DFT results

Q: What does HSE06 give for tin lead silicide (Sn2Pb3Si3) in Cmm2, No. 35 (+1% biaxial strain in the (001) plane)?
A: The atomic volume is 31.0 Å³ per atom.

Task: estimate the PET-OMat-S (machine-learned potential) result for V3Cu2 in I4/mmm.
Answer: atomic volume 12.9 Å³ per atom